Calculated properties

PBEsol+DMFT gives a neutral Au-on-Nb antisite defect (Au_Nb) in NbCo4Au (F-43m) (24 atoms per supercell) a largest screened d-shell local moment in the paramagnetic phase of 0.719 Bohr magnetons and a maximum instantaneous local moment of a d shell of 1.762 Bohr magnetons. PBEsol+DMFT gives TiTaO4 (P2/c) a largest screened d-shell local moment in the paramagnetic phase of 0.834 Bohr magnetons, a maximum instantaneous local moment of a d shell of 1.325 Bohr magnetons and a quasiparticle mass enhancement factor m*/mb of 3.937. PBEsol+DMFT predicts that Ag on the Pt site (Ag_Pt) (site 3 of 5) in Pt12Ni3Cu (P4/mmm) (x_Ag = 4.17%) has a largest screened d-shell local moment in the paramagnetic phase of 0.394 Bohr magnetons and a maximum instantaneous local moment of a d shell of 1.029 Bohr magnetons. PBEsol+DMFT gives AgTl2CrCl6 (C2/m) a largest screened d-shell local moment in the paramagnetic phase of 3.082 Bohr magnetons and a maximum instantaneous local moment of a d shell of 3.246 Bohr magnetons. PBEsol+DMFT predicts that Ti2Cd (C2/m) has a largest screened d-shell local moment in the paramagnetic phase of 0.126 Bohr magnetons, a maximum instantaneous local moment of a d shell of 1.697 Bohr magnetons and a quasiparticle mass enhancement factor m*/mb of 1.209. PBEsol+DMFT predicts that Ir3Co (Imm2) has a largest screened d-shell local moment in the paramagnetic phase of 0.815 Bohr magnetons and a maximum instantaneous local moment of a d shell of 1.666 Bohr magnetons. PBEsol+DMFT gives Bi on the Mn site (Bi_Mn) in MnAl (P4/mmm) (x_Bi = 25%) a largest screened d-shell local moment in the paramagnetic phase of 2.775 Bohr magnetons and a maximum instantaneous local moment of a d shell of 3.131 Bohr magnetons. PBEsol+DMFT gives a neutral vacancy on the Co sublattice (V_Co) (site 2 of 2) in TaCo6Al (P-6m2) (24 atoms per supercell) a largest screened d-shell local moment in the paramagnetic phase of 0.615 Bohr magnetons and a maximum instantaneous local moment of a d shell of 1.548 Bohr magnetons. PBEsol+DMFT predicts that a (010)-oriented film of TaIr2 (ca. 12 Å thick, outermost iridium exchanged for cobalt) has a largest screened d-shell local moment in the paramagnetic phase of 0.495 Bohr magnetons, a maximum instantaneous local moment of a d shell of 1.514 Bohr magnetons and a quasiparticle mass enhancement factor m*/mb of 1.386. PBEsol+DMFT gives PtPdGe (P4/nmm) a largest screened d-shell local moment in the paramagnetic phase of 0.000 Bohr magnetons, a maximum instantaneous local moment of a d shell of 0.723 Bohr magnetons and a quasiparticle mass enhancement factor m*/mb of 1.008. PBEsol+DMFT gives the RhNi3 (111) surface (Pm-3m) (d_slab = 6.2 Å) a largest screened d-shell local moment in the paramagnetic phase of 0.430 Bohr magnetons, a maximum instantaneous local moment of a d shell of 1.235 Bohr magnetons and a quasiparticle mass enhancement factor m*/mb of 2.135. PBEsol+DMFT gives Mo6PtNi (P4/mmm) a largest screened d-shell local moment in the paramagnetic phase of 0.101 Bohr magnetons and a maximum instantaneous local moment of a d shell of 1.767 Bohr magnetons. PBEsol+DMFT predicts that Co on the Cu site (Co_Cu) in MoCuAl4 (P4/mmm) (1-in-4 replacement) has a largest screened d-shell local moment in the paramagnetic phase of 0.288 Bohr magnetons and a maximum instantaneous local moment of a d shell of 1.810 Bohr magnetons. PBEsol+DMFT predicts that Fe on the Ru site (Fe_Ru) (site 4 of 4) in Ru7Co (P-6m2) (x_Fe = 3.57%) has a largest screened d-shell local moment in the paramagnetic phase of 0.876 Bohr magnetons and a maximum instantaneous local moment of a d shell of 2.082 Bohr magnetons. PBEsol+DMFT gives Ba2TaRuO6 (Fm-3m) a largest screened d-shell local moment in the paramagnetic phase of 0.878 Bohr magnetons and a maximum instantaneous local moment of a d shell of 1.375 Bohr magnetons. PBEsol+DMFT gives Ga on the Al site (Ga_Al) in ScCr2AlS6 (R3) (1-in-4 replacement) a largest screened d-shell local moment in the paramagnetic phase of 3.097 Bohr magnetons and a maximum instantaneous local moment of a d shell of 3.312 Bohr magnetons. PBEsol+DMFT predicts that a two-dimensional crystal of Ni5AsTe2 (I4/mmm) (3-layer stack) has a largest screened d-shell local moment in the paramagnetic phase of 0.099 Bohr magnetons, a maximum instantaneous local moment of a d shell of 0.996 Bohr magnetons and a quasiparticle mass enhancement factor m*/mb of 1.389. PBEsol+DMFT predicts that rhombohedral V2O3 has a largest screened d-shell local moment in the paramagnetic phase of 1.610 Bohr magnetons, a maximum instantaneous local moment of a d shell of 2.056 Bohr magnetons and a quasiparticle mass enhancement factor m*/mb of 4.788. PBEsol+DMFT predicts that Ti2CrCN2 (Immm) has a largest screened d-shell local moment in the paramagnetic phase of 1.939 Bohr magnetons and a maximum instantaneous local moment of a d shell of 2.493 Bohr magnetons. PBEsol+DMFT predicts that Co on the Rh site (Co_Rh) in Mg4IrRhSn2 (P-6m2) (1-in-4 replacement) has a largest screened d-shell local moment in the paramagnetic phase of 0.344 Bohr magnetons and a maximum instantaneous local moment of a d shell of 1.348 Bohr magnetons. PBEsol+DMFT gives the YFe2Ge2 (100) surface (I4/mmm) (d_slab = 5.9 Å) a largest screened d-shell local moment in the paramagnetic phase of 1.485 Bohr magnetons, a maximum instantaneous local moment of a d shell of 2.125 Bohr magnetons and a quasiparticle mass enhancement factor m*/mb of 3.229. PBEsol+DMFT gives CaNi2RuO6 (R3) a largest screened d-shell local moment in the paramagnetic phase of 2.167 Bohr magnetons and a maximum instantaneous local moment of a d shell of 2.578 Bohr magnetons. PBEsol+DMFT gives Y2MnIr4Si3 (P-4m2) (remark: not the ground state) a largest screened d-shell local moment in the paramagnetic phase of 3.152 Bohr magnetons and a maximum instantaneous local moment of a d shell of 3.409 Bohr magnetons. PBEsol+DMFT gives LaNiSiN (P4/nmm) a largest screened d-shell local moment in the paramagnetic phase of 0.069 Bohr magnetons, a maximum instantaneous local moment of a d shell of 0.985 Bohr magnetons and a quasiparticle mass enhancement factor m*/mb of 1.139.